Relaxed structures from a DFT study of these cases:
- an In dangling bond (backed by two P and one O) with Ge in place of the In near the interface of Al2O3 on In-terminated InP(001)
- an In dangling bond (backed by two P and one O) near the interface of Al2O3 on In-terminated InP(001)

They can include metastable forms and reference structures, such as a clean host or a free molecule. Learned potentials proposed many of the starting structures, and made any amorphous part.

A periodic cell (Al58GeHIn55O98P48), relaxed in r2SCAN:
261
Lattice="11.8136 0 0 0 11.8136 0 0.3338 0.4991 31.6408" pbc="T T T"
In 6.455 5.717 -0.001
In 0.511 0.136 0.07
In 8.987 3.051 0.141
O 7.894 10.85 0.102
In 2.76 3.308 0.22
In 11.499 6.298 0.162
In 6.066 0.04 0.419
In 8.926 9.233 0.908
In 2.94 9.085 1
P 4.519 4.758 1.544
P 7.412 1.779 1.697
P 10.286 4.646 1.693
P 1.545 1.718 1.822
P 1.355 7.409 1.84
P 7.314 7.49 1.766
P 10.648 10.783 1.86
P 4.553 10.642 2.038
In 5.897 3.28 3.141
In 8.966 0.311 3.203
In 11.821 3.201 3.188
In 3.064 6.074 3.218
In 8.847 6.094 3.253
In 0.049 9.111 3.316
In 2.976 0.333 3.388
In 5.978 8.993 3.371
P 4.543 1.784 4.745
P 1.545 4.624 4.69
P 7.382 4.642 4.743
P 10.363 7.582 4.716
P 7.505 10.575 4.687
P 10.367 1.778 4.753
P 4.421 7.585 4.786
P 1.553 10.561 4.797
In 6.002 0.23 6.178
In 11.843 0.253 6.2
In 3.007 3.191 6.223
In 8.883 3.206 6.239
In 0.076 6.127 6.173
In 5.945 6.128 6.237
In 8.929 9.09 6.206
In 3.006 9.101 6.281
P 1.529 1.708 7.688
P 7.436 1.699 7.712
P 4.47 4.658 7.713
P 10.4 4.677 7.683
P 1.515 7.603 7.706
P 7.434 7.629 7.684
P 4.515 10.592 7.695
P 10.39 10.57 7.688
In 3.009 0.238 9.17
In 8.92 0.221 9.182
In 5.953 3.183 9.182
In 11.866 3.187 9.167
In 3.001 6.135 9.181
In 8.927 6.159 9.157
In 5.967 9.098 9.18
In 11.851 9.09 9.173
P 7.448 4.68 10.63
P 4.5 7.593 10.649
P 1.509 10.58 10.64
P 4.469 1.718 10.663
P 10.405 1.698 10.652
P 1.512 4.679 10.656
P 10.397 7.608 10.669
P 7.447 10.558 10.666
In 5.986 0.26 12.119
In 2.986 3.207 12.128
In 8.936 3.21 12.095
In 2.969 9.056 12.066
In 8.911 9.068 12.147
In 11.859 0.222 12.169
In 5.993 6.139 12.154
In 11.863 6.133 12.172
P 4.466 10.531 13.482
P 1.478 1.782 13.62
P 7.463 1.768 13.573
P 4.504 4.646 13.609
P 10.395 4.634 13.644
P 1.524 7.636 13.636
P 10.351 10.552 13.637
P 7.504 7.56 13.672
In 3.028 0.24 14.904
In 5.983 9.144 14.975
In 8.914 0.31 15.082
In 5.996 3.196 15.116
In 3.013 6.115 15.055
In 11.771 9.024 15.131
In 11.789 3.175 15.224
In 8.952 6.029 15.216
P 4.637 1.473 16.433
P 1.408 10.744 16.377
P 4.627 7.557 16.465
P 7.283 10.751 16.461
P 1.561 4.69 16.585
P 10.288 1.695 16.745
P 7.538 4.461 16.748
P 10.503 7.437 16.75
In 2.988 9.122 17.447
In 8.827 9.111 17.54
In 3.031 2.918 17.641
In 6.383 6.381 17.954
In 0.277 0.444 18.165
In 6.026 0.335 18.416
Ge 8.892 2.909 18.445
O 1.492 7.964 18.35
In 0.518 6.16 18.461
O 7.306 8.092 18.598
O 1.484 2.021 18.771
O 7.807 1.46 19.089
O 4.411 3.312 19.141
O 2.66 10.155 19.302
O 8.593 10.251 19.351
O 4.309 0.672 19.74
O 3.302 5.968 19.667
Al 1.29 9.012 19.734
O 5.608 10.233 19.792
O 0.636 4.579 19.905
Al 7.115 9.286 19.907
Al 4.546 4.82 19.983
O 6.019 5.824 19.961
O 11.388 9.333 19.975
O 11.52 11.775 20.104
Al 1.081 2.906 20.229
Al 10.073 10.651 20.316
Al 3.958 10.838 20.314
O 11.701 6.938 20.623
Al 4.349 2.225 20.721
Al 7.935 1.424 20.948
O 11.365 2.46 20.998
O 6.228 2.172 21.086
Al 3.026 6.796 21.141
O 2.228 8.326 21.089
O 2.556 2.922 21.213
O 9.488 0.451 21.32
Al 0.391 5.484 21.394
O 7.114 8.229 21.377
Al 6.148 6.712 21.529
Al 10.929 8.33 21.488
O 4.713 4.001 21.571
O 9.53 9.543 21.6
O 8.499 3.065 21.681
Al 11.337 0.789 21.79
O 3.156 10.638 21.983
Al 10.22 3.248 22.139
Al 6.64 3.673 22.103
O 2.056 5.631 22.132
O 4.484 6.892 22.129
O 7.261 11.946 22.113
O 4.237 1.168 22.321
O 10.87 4.88 22.399
O 1.203 0.894 22.539
O 6.866 5.434 22.542
Al 3.016 4.057 22.582
O 9.819 7.38 22.622
Al 2.122 9.247 22.619
Al 8.427 8.562 22.671
O 0.3 9.054 22.666
Al 5.909 1.053 22.796
Al 8.906 11.509 22.997
Al 2.82 12.126 22.982
O 10.8 11.458 23.201
O 10.93 2.288 23.447
O 6.446 2.662 23.547
Al 10.186 6.016 23.646
O 1.562 3.706 23.757
O 2.839 8.089 23.781
O 4.1 4.726 23.863
O 8.493 9.977 23.851
Al 0.987 2.02 23.953
Al 3.768 6.545 23.97
O 7.565 7.697 24.015
Al 11.727 10.215 23.972
O 8.761 1.109 24.14
Al 7.156 6.011 24.243
O 1.743 10.322 24.231
O 8.869 5.184 24.44
O 2.747 1.213 24.532
O 6.09 0.421 24.567
O 11.665 6.347 24.589
Al 7.259 1.734 24.788
O 5.271 6.835 24.846
Al 1.127 5.086 24.863
Al 10.229 1.627 25.094
Al 2.356 8.962 25.248
Al 8.13 8.949 25.283
O 12.016 1.404 25.407
Al 4.981 4.522 25.38
O 6.718 4.745 25.409
O 2.563 5.938 25.378
O 10.949 9.555 25.404
O 6.319 9.558 25.572
O 9.401 7.58 25.75
Al 8.452 4.123 25.893
Al 11.319 7.754 25.87
O 10.151 3.309 25.974
Al 5.369 8.156 26.042
Al 6.039 11.234 26.042
Al 3.648 1.371 26.054
O 4.568 2.936 26.122
O 7.761 2.49 26.238
O 0.996 4.262 26.445
O 1.2 8.304 26.38
O 3.69 8.733 26.359
O 9.682 0.457 26.479
O 4.524 11.79 26.73
O 8.547 9.716 26.89
Al 10.226 10.511 26.879
Al 0.715 0.957 26.993
O 4.461 5.303 26.998
Al 2.581 5.068 27.138
Al 11.367 3.576 27.238
O 11.057 6.52 27.193
Al 9.292 6.635 27.234
O 6.527 7.444 27.235
O 12.027 11.156 27.235
O 2.355 1.421 27.302
O 8.606 5.04 27.433
O 6.896 12.074 27.394
Al 8.382 1.28 27.584
Al 2.563 8.067 27.745
Al 4.783 3.622 27.887
O 11.506 1.979 28.04
O 1.893 6.406 28.104
Al 7.625 8.853 28.248
Al 5.523 6.312 28.256
O 3.041 3.773 28.365
O 10.778 9.414 28.414
O 4.123 7.524 28.538
Al 5.356 12.136 28.525
O 4.859 2.049 28.614
O 6.126 4.612 28.638
Al 12.053 6.12 28.555
O 6.051 9.678 28.611
O 8.811 7.467 28.655
O 8.531 2.669 28.753
O 11.642 4.416 28.818
Al 0.381 10.349 28.769
Al 3.041 1.9 28.934
Al 7.856 4.249 28.905
O 1.972 9.505 28.853
O 9.194 12.116 29.026
O 3.659 11.925 29.329
Al 10.644 1.209 29.417
Al 5.145 8.542 29.562
Al 9.983 8.392 29.674
O 11.443 7.1 29.804
O 8.444 9.536 29.759
O 6.102 7.085 29.918
O 11.778 11.697 29.896
Al 2.996 10.486 29.969
Al 8.029 11.206 29.991
O 6.426 12.015 30.01
O 1.723 2.142 30.143
Al 0.554 3.486 30.172
O 8.111 4.833 30.607
O 10.899 2.473 30.723
O 4.15 9.358 30.711
H 4.282 2.993 30.868
O 1.272 4.735 31.188
O 10.361 8.447 31.425
O 2.1 10.828 31.434

A periodic cell (Al58GeHIn55O98P48, charge +1, net moment 1 μB), relaxed in r2SCAN:
261
Lattice="11.8136 0 0 0 11.8136 0 0.3338 0.4991 31.6408" pbc="T T T"
In 0.503 0.144 0.06
In 8.981 3.051 0.133
O 7.889 10.864 0.101
In 2.749 3.31 0.205
In 11.502 6.293 0.154
In 6.056 0.046 0.414
In 8.917 9.236 0.888
In 2.932 9.09 0.997
P 4.514 4.758 1.536
P 7.406 1.782 1.693
P 10.281 4.647 1.688
P 1.541 1.721 1.817
P 1.352 7.409 1.837
P 7.31 7.493 1.758
P 10.64 10.784 1.848
P 4.549 10.644 2.036
In 5.892 3.284 3.13
In 8.962 0.312 3.189
In 11.816 3.203 3.177
In 3.064 6.075 3.207
In 8.845 6.098 3.239
In 0.042 9.114 3.3
In 2.971 0.336 3.378
In 5.975 8.992 3.361
P 4.54 1.787 4.734
P 10.364 1.778 4.743
P 1.545 4.625 4.678
P 7.379 4.647 4.732
P 10.359 7.587 4.704
P 7.502 10.576 4.675
P 4.418 7.585 4.779
P 1.548 10.562 4.785
In 6.001 0.233 6.161
In 11.84 0.254 6.189
In 3.006 3.193 6.211
In 8.88 3.211 6.224
In 0.074 6.131 6.153
In 5.944 6.129 6.228
In 8.927 9.094 6.193
In 2.999 9.101 6.269
P 1.529 1.71 7.675
P 7.433 1.702 7.696
P 4.47 4.657 7.703
P 10.402 4.682 7.662
P 1.507 7.604 7.693
P 7.435 7.63 7.672
P 4.512 10.595 7.675
P 10.388 10.571 7.678
In 11.866 3.194 9.148
In 8.936 6.165 9.142
In 3.012 0.239 9.157
In 8.919 0.228 9.168
In 5.956 3.182 9.174
In 2.994 6.133 9.165
In 5.962 9.102 9.161
In 11.843 9.088 9.168
P 10.403 1.713 10.628
P 1.509 4.679 10.645
P 7.466 4.677 10.606
P 4.495 7.593 10.62
P 1.511 10.579 10.62
P 7.438 10.566 10.642
P 4.469 1.719 10.652
P 10.393 7.609 10.672
In 2.963 9.048 12.05
In 11.861 0.234 12.136
In 5.987 0.262 12.117
In 2.984 3.208 12.12
In 8.946 3.216 12.097
In 6.009 6.145 12.108
In 8.892 9.08 12.141
In 11.865 6.127 12.176
P 4.465 10.52 13.46
P 1.474 1.78 13.607
P 7.473 1.767 13.566
P 4.548 4.637 13.56
P 1.517 7.645 13.628
P 7.464 7.578 13.648
P 10.338 10.589 13.591
P 10.387 4.646 13.658
In 3.017 12.027 14.885
In 3.092 6.146 14.978
In 5.965 9.156 14.998
In 8.909 0.305 15.098
In 6.016 3.202 15.116
In 11.705 9.032 15.1
In 11.73 3.115 15.22
In 8.96 6.107 15.212
P 1.369 10.752 16.348
P 4.72 1.376 16.385
P 1.752 4.518 16.422
P 4.577 7.594 16.504
P 7.281 10.748 16.476
P 7.549 4.488 16.731
P 10.508 7.481 16.715
P 10.297 1.651 16.788
In 2.895 9.151 17.501
In 3.098 2.716 17.642
In 8.848 9.111 17.574
In 6.383 6.397 17.929
In 0.322 0.377 18.232
Ge 8.874 2.894 18.445
O 1.452 7.865 18.352
In 1.399 5.846 18.466
In 6.024 12.101 18.463
O 7.285 8.106 18.595
O 1.468 2.036 18.791
O 7.793 1.452 19.097
O 4.386 3.316 19.146
O 2.502 10.128 19.328
O 8.533 10.27 19.379
O 4.247 0.67 19.728
O 3.242 5.956 19.694
Al 1.122 8.767 19.825
O 5.53 10.223 19.765
O 5.961 5.872 19.943
Al 7.061 9.296 19.902
O 11.255 9.328 19.947
O 0.662 4.61 19.964
Al 4.547 4.809 19.995
O 11.501 11.778 20.15
Al 1.076 2.909 20.269
Al 10.023 10.687 20.331
Al 3.848 10.822 20.288
Al 4.338 2.218 20.741
O 11.917 7.135 20.782
Al 7.921 1.437 20.962
O 11.345 2.487 20.997
O 6.214 2.183 21.077
O 2.33 8.365 21.104
O 2.559 2.929 21.232
Al 3.042 6.816 21.221
O 9.473 0.487 21.335
Al 0.4 5.573 21.421
O 7.099 8.253 21.378
Al 6.158 6.722 21.532
O 4.708 4.017 21.577
Al 10.894 8.412 21.551
O 8.483 3.089 21.677
O 9.497 9.641 21.674
Al 11.311 0.821 21.82
O 3.14 10.68 21.99
Al 10.208 3.292 22.135
Al 6.643 3.676 22.11
O 4.509 6.882 22.149
O 7.241 11.946 22.106
O 2.08 5.637 22.164
O 4.231 1.192 22.333
O 10.848 4.941 22.363
O 1.188 0.924 22.549
O 6.875 5.441 22.532
Al 3.015 4.058 22.613
O 9.792 7.427 22.62
O 0.312 9.163 22.648
Al 2.136 9.288 22.627
Al 8.387 8.606 22.695
Al 5.899 1.047 22.812
Al 8.895 11.505 23.004
Al 2.808 12.157 22.992
O 10.783 11.509 23.248
O 10.916 2.325 23.441
O 6.435 2.664 23.547
Al 10.169 6.056 23.644
O 1.546 3.729 23.766
O 2.834 8.102 23.785
O 4.099 4.727 23.885
O 8.454 10.001 23.892
Al 0.976 2.047 23.966
Al 3.753 6.547 24.011
O 7.545 7.708 24.02
Al 11.744 10.277 23.999
O 8.741 1.126 24.132
Al 7.148 6.02 24.243
O 1.761 10.353 24.256
O 8.866 5.2 24.432
O 2.737 1.248 24.537
O 6.077 0.427 24.573
O 11.658 6.374 24.576
Al 7.246 1.743 24.798
Al 1.11 5.107 24.874
O 5.265 6.84 24.863
Al 10.214 1.629 25.082
Al 2.356 8.978 25.258
Al 8.11 8.956 25.306
O 12.002 1.412 25.405
Al 4.987 4.518 25.393
O 6.721 4.749 25.404
O 2.551 5.952 25.388
O 10.947 9.572 25.402
O 6.305 9.562 25.591
O 9.393 7.593 25.747
Al 8.453 4.13 25.888
Al 11.314 7.777 25.872
O 10.144 3.315 25.966
Al 6.027 11.239 26.049
Al 3.64 1.38 26.062
O 4.573 2.936 26.134
Al 5.362 8.159 26.061
O 7.752 2.501 26.245
O 1.196 8.316 26.383
O 3.685 8.737 26.37
O 9.669 0.464 26.472
O 0.984 4.275 26.451
O 4.512 11.796 26.736
O 8.54 9.72 26.908
Al 10.215 10.522 26.883
Al 0.704 0.968 26.993
O 4.457 5.304 27.003
Al 2.576 5.072 27.146
Al 11.352 3.585 27.238
O 11.053 6.531 27.185
Al 9.288 6.644 27.232
O 6.529 7.446 27.243
O 12.017 11.167 27.234
O 2.343 1.431 27.305
O 8.606 5.046 27.43
O 6.885 12.084 27.396
Al 8.375 1.285 27.582
Al 2.557 8.073 27.752
Al 4.778 3.626 27.898
O 11.495 1.989 28.041
O 1.888 6.412 28.106
Al 5.522 6.314 28.262
Al 7.625 8.852 28.264
O 3.034 3.779 28.371
O 10.774 9.42 28.414
Al 12.046 6.127 28.548
O 4.121 7.528 28.54
Al 5.346 12.145 28.528
O 4.85 2.055 28.626
O 6.127 4.614 28.639
O 6.055 9.68 28.626
O 8.812 7.469 28.66
O 8.544 2.672 28.756
O 11.629 4.426 28.817
Al 0.375 10.358 28.767
Al 3.031 1.904 28.936
Al 7.859 4.251 28.901
O 1.965 9.511 28.855
O 9.184 12.113 29.019
O 3.649 11.931 29.333
Al 10.627 1.217 29.413
Al 5.14 8.545 29.568
Al 9.987 8.393 29.676
O 11.446 7.109 29.799
O 8.446 9.535 29.777
O 6.098 7.087 29.922
O 11.768 11.707 29.892
Al 2.988 10.49 29.97
Al 8.02 11.207 29.988
O 6.418 12.019 30.01
O 1.718 2.153 30.149
Al 0.543 3.493 30.167
O 8.11 4.836 30.605
O 10.892 2.477 30.724
O 4.141 9.362 30.713
H 4.285 3.004 30.867
O 1.26 4.741 31.188
O 10.364 8.44 31.43
O 2.091 10.833 31.436
In 6.789 6.215 31.635

A periodic cell (Al58GeHIn55O98P48, charge +2), relaxed in r2SCAN:
261
Lattice="11.8136 0 0 0 11.8136 0 0.3338 0.4991 31.6408" pbc="T T T"
In 6.442 5.73 -0.001
In 0.493 0.15 0.07
O 7.899 10.879 0.108
In 8.973 3.073 0.157
In 2.744 3.328 0.224
In 11.496 6.309 0.167
In 6.06 0.05 0.428
In 8.915 9.246 0.909
In 2.918 9.097 0.992
P 4.511 4.765 1.544
P 7.401 1.79 1.703
P 10.279 4.66 1.699
P 1.534 1.727 1.819
P 1.347 7.416 1.844
P 7.304 7.499 1.761
P 10.639 10.794 1.862
P 4.539 10.644 2.031
In 5.884 3.285 3.138
In 8.954 0.318 3.196
In 11.807 3.204 3.183
In 3.055 6.079 3.211
In 8.833 6.101 3.247
In 0.036 9.116 3.308
In 2.963 0.335 3.378
In 5.959 8.993 3.362
P 4.532 1.781 4.739
P 1.538 4.623 4.683
P 7.373 4.643 4.741
P 10.353 7.585 4.711
P 7.492 10.573 4.678
P 10.356 1.78 4.755
P 4.411 7.583 4.788
P 1.543 10.561 4.794
In 0.068 6.125 6.148
In 5.989 0.224 6.156
In 11.828 0.247 6.184
In 2.993 3.183 6.203
In 8.869 3.205 6.23
In 5.935 6.123 6.224
In 8.915 9.09 6.186
In 2.989 9.095 6.27
P 1.518 1.699 7.679
P 7.42 1.688 7.706
P 4.459 4.646 7.703
P 10.4 4.676 7.674
P 1.498 7.592 7.705
P 7.427 7.623 7.676
P 4.504 10.584 7.688
P 10.376 10.562 7.683
In 2.991 0.221 9.143
In 11.858 3.178 9.139
In 8.933 6.163 9.127
In 8.902 0.209 9.159
In 5.932 3.165 9.157
In 2.987 6.115 9.152
In 5.951 9.084 9.151
In 11.829 9.077 9.154
P 10.396 1.688 10.632
P 7.455 4.665 10.588
P 4.483 7.573 10.63
P 1.499 10.556 10.631
P 4.444 1.699 10.658
P 1.512 4.654 10.657
P 10.38 7.607 10.688
P 7.43 10.537 10.657
In 8.931 3.206 12.046
In 2.949 9.021 12.039
In 5.944 0.218 12.08
In 11.846 0.208 12.119
In 2.959 3.167 12.122
In 6.012 6.126 12.075
In 11.874 6.123 12.143
In 8.879 9.064 12.148
P 7.457 1.739 13.519
P 4.436 10.492 13.479
P 1.441 1.737 13.638
P 4.555 4.618 13.555
P 10.372 4.638 13.625
P 10.347 10.562 13.634
P 7.44 7.546 13.676
P 1.509 7.624 13.651
In 2.958 11.957 14.898
In 8.836 0.26 15.031
In 5.949 3.087 15.034
In 3.087 6.109 14.953
In 5.937 9.13 14.995
In 11.672 8.959 15.13
In 11.674 3.107 15.172
In 9.033 6.148 15.158
P 4.694 1.31 16.376
P 1.776 4.416 16.371
P 1.339 10.67 16.404
P 4.576 7.539 16.528
P 7.3 10.69 16.489
P 7.52 4.456 16.737
P 10.343 1.56 16.817
P 10.524 7.402 16.787
In 3.127 2.676 17.647
In 2.893 9.08 17.562
In 8.9 9.101 17.582
Ge 8.579 2.594 17.737
In 6.377 6.437 17.991
In 1.53 5.727 18.397
O 1.429 7.778 18.391
In 5.994 12.024 18.385
O 7.345 8.105 18.639
In 1.074 11.708 18.725
O 1.552 1.928 18.853
O 7.796 1.582 18.98
O 4.394 3.356 19.136
O 2.722 10.38 19.223
O 8.566 10.313 19.371
O 4.353 0.724 19.732
O 3.285 5.989 19.682
O 5.612 10.249 19.8
O 0.704 4.601 19.949
Al 0.81 8.347 19.899
Al 7.133 9.319 19.929
O 11.14 9.258 19.944
Al 4.571 4.828 20.011
O 5.996 5.876 19.972
Al 1.109 2.885 20.273
O 11.622 11.674 20.326
Al 10.032 10.727 20.355
Al 3.996 10.896 20.352
Al 4.395 2.258 20.745
Al 7.962 1.502 20.935
O 11.778 7.086 20.855
O 6.268 2.24 21.034
O 11.371 2.494 20.987
O 2.235 8.382 20.999
O 2.59 2.941 21.242
Al 3.052 6.864 21.204
O 9.501 0.53 21.274
Al 0.406 5.521 21.434
O 7.101 8.28 21.402
O 8.524 3.135 21.634
O 4.731 4.03 21.583
Al 6.17 6.749 21.555
Al 10.783 8.446 21.64
O 9.443 9.705 21.714
Al 11.34 0.85 21.883
O 3.168 10.675 21.976
Al 10.233 3.294 22.133
Al 6.673 3.706 22.11
O 2.087 5.665 22.125
O 4.511 6.936 22.123
O 7.273 11.983 22.063
O 4.275 1.165 22.309
O 10.842 4.946 22.378
O 6.877 5.467 22.55
O 1.228 0.942 22.567
Al 3.02 4.083 22.615
O 0.272 9.17 22.643
Al 2.096 9.309 22.565
O 9.722 7.449 22.662
Al 8.327 8.644 22.749
Al 5.936 1.048 22.821
Al 8.897 11.514 22.996
Al 2.838 12.154 23.012
O 10.773 11.519 23.25
O 10.945 2.304 23.415
O 6.464 2.67 23.526
Al 10.151 6.068 23.664
O 2.795 8.112 23.719
O 1.542 3.763 23.753
O 4.097 4.761 23.877
O 8.422 10.037 23.922
Al 1.023 2.063 23.987
Al 3.732 6.574 24.026
Al 11.738 10.299 24.01
O 8.757 1.157 24.103
O 7.508 7.736 24.056
O 1.761 10.377 24.206
Al 7.131 6.043 24.271
O 8.848 5.216 24.44
O 2.769 1.282 24.535
O 6.109 0.433 24.562
O 11.648 6.395 24.568
Al 7.266 1.758 24.796
Al 1.099 5.132 24.884
O 5.247 6.862 24.865
Al 10.224 1.641 25.084
Al 2.346 8.989 25.214
Al 8.093 8.979 25.343
O 12.017 1.423 25.403
Al 4.973 4.547 25.401
O 6.708 4.76 25.412
O 2.539 5.985 25.376
O 10.936 9.594 25.4
O 6.295 9.583 25.605
O 9.387 7.611 25.751
O 10.156 3.337 25.944
Al 8.453 4.146 25.898
Al 11.303 7.801 25.88
Al 3.643 1.407 26.084
O 4.569 2.962 26.129
Al 5.354 8.18 26.077
Al 6.028 11.26 26.056
O 7.763 2.517 26.24
O 1.189 8.341 26.348
O 3.67 8.761 26.323
O 0.988 4.29 26.448
O 9.663 0.48 26.456
O 4.51 11.814 26.727
O 8.539 9.743 26.925
Al 10.21 10.545 26.899
Al 0.699 0.989 27.006
O 4.445 5.327 27.002
Al 11.348 3.608 27.241
Al 2.571 5.092 27.163
O 11.054 6.551 27.186
Al 9.285 6.662 27.243
O 6.542 7.455 27.23
O 12.008 11.187 27.234
O 2.339 1.452 27.311
O 8.614 5.059 27.433
O 6.882 12.108 27.394
Al 8.376 1.298 27.586
Al 2.552 8.107 27.728
Al 4.776 3.646 27.901
O 11.476 2.009 28.032
O 1.882 6.447 28.094
Al 5.528 6.333 28.257
Al 7.627 8.871 28.282
O 3.034 3.8 28.373
O 10.774 9.433 28.414
O 4.13 7.565 28.491
Al 5.351 12.163 28.541
O 4.846 2.07 28.614
O 6.131 4.63 28.624
Al 12.044 6.152 28.557
O 6.052 9.693 28.619
O 8.547 2.687 28.747
O 8.811 7.486 28.67
O 11.636 4.447 28.815
O 1.964 9.537 28.832
Al 0.369 10.379 28.773
Al 7.859 4.264 28.909
Al 3.029 1.924 28.952
O 9.187 12.124 29.008
O 3.652 11.949 29.334
Al 10.619 1.245 29.42
Al 5.131 8.561 29.56
Al 9.988 8.411 29.689
O 11.442 7.128 29.807
O 8.447 9.554 29.782
O 6.079 7.097 29.915
O 11.76 11.73 29.89
Al 2.983 10.506 29.965
Al 8.029 11.227 30
O 6.427 12.036 30.014
O 1.699 2.166 30.141
Al 0.535 3.514 30.18
O 8.1 4.847 30.609
O 10.878 2.505 30.723
O 4.126 9.368 30.702
H 4.25 3.016 30.851
O 1.258 4.763 31.19
O 10.363 8.461 31.438
O 2.075 10.838 31.423
